{"formula": "freestanding HfO2 membrane with (201) faces and 7 cation layers, derived from the antipolar orthorhombic Pbca polymorph", "case": "indexed on a 10.0 × 5.2 × 5.0 Å cell, bare", "xc": "r²SCAN+rVV10", "remark": "not checked against measurements", "mean bond length in cation layer 1 (counted from the surface, mean of both faces) [Å]": 2.047, "mean bond length in cation layer 2 (counted from the surface, mean of both faces) [Å]": 2.131, "mean bond length in cation layer 3 (counted from the surface, mean of both faces) [Å]": 2.148, "mean bond length in cation layer 4 (counted from the surface, mean of both faces) [Å]": 2.142}
{"formula": "M-phase (P21/c) Hf0.5Zr0.5O2 (010) film with 6 layers of metal ions and vacuum on both sides", "case": "Hf and Zr in alternate planes, with 1 × (O replaced by NH) on each face per 27 Å² cell", "xc": "r²SCAN+rVV10", "remark": "not checked against measurements", "mean bond length in cation layer 1 (counted from the surface, mean of both faces) [Å]": 2.107, "mean bond length in cation layer 2 (counted from the surface, mean of both faces) [Å]": 2.139, "mean bond length in cation layer 3 (counted from the surface, mean of both faces) [Å]": 2.128}
{"formula": "slab model of the orthorhombic Pca21 ZrO2 (111) surface (free-standing, 5 cation layers)", "case": "polar axis c, 1×2 cell, with 3 × (OH⁻ added on the positive face and H⁺ added on the negative face) per 92 Å² cell", "xc": "r²SCAN+rVV10", "remark": "not checked against measurements", "mean bond length in cation layer 1 (counted from the polarization's positive face) [Å]": 2.132, "mean bond length in cation layer 2 (counted from the polarization's positive face) [Å]": 2.168, "mean bond length in cation layer 3 (counted from the polarization's positive face) [Å]": 2.150, "mean bond length in cation layer 4 (counted from the polarization's positive face) [Å]": 2.147, "mean bond length in cation layer 5 (counted from the polarization's positive face) [Å]": 2.126}
{"formula": "a free-standing (001) film of 6 cation layers cut from θ (C2/m) Al2O3", "case": "indexed on a 11.8 × 2.9 × 5.6 Å cell, 2×1 cell, with 1 × (O replaced by 2 F) on each face per 34 Å² cell", "xc": "r²SCAN+rVV10", "remark": "not checked against measurements", "mean bond length in cation layer 1 (counted from the surface, mean of both faces) [Å]": 1.848, "mean bond length in cation layer 2 (counted from the surface, mean of both faces) [Å]": 1.849, "mean bond length in cation layer 3 (counted from the surface, mean of both faces) [Å]": 1.850}
{"formula": "a free-standing (001) film of 10 cation layers cut from rutile (P42/mnm) TiO2", "case": "2×2 cell, with 4 H2O taken up on each face per 84 Å² cell", "xc": "r²SCAN+rVV10", "remark": "not checked against measurements", "mean bond length in cation layer 1 (counted from the surface, mean of both faces) [Å]": 1.875, "mean bond length in cation layer 2 (counted from the surface, mean of both faces) [Å]": 1.934, "mean bond length in cation layer 3 (counted from the surface, mean of both faces) [Å]": 1.942, "mean bond length in cation layer 4 (counted from the surface, mean of both faces) [Å]": 1.948, "mean bond length in cation layer 5 (counted from the surface, mean of both faces) [Å]": 1.948}
{"formula": "free-standing (100) film of 6 cation layers cut from body-centred tetragonal (P42/mnm) GaN", "case": "indexed on a 5.5 × 5.5 × 3.2 Å cell, 2×1 cell, with 2 H2O taken up on each face per 35 Å² cell", "xc": "r²SCAN+rVV10", "remark": "not checked against measurements", "mean bond length in cation layer 1 (counted from the surface, mean of both faces) [Å]": 1.931, "mean bond length in cation layer 2 (counted from the surface, mean of both faces) [Å]": 1.945, "mean bond length in cation layer 3 (counted from the surface, mean of both faces) [Å]": 1.945}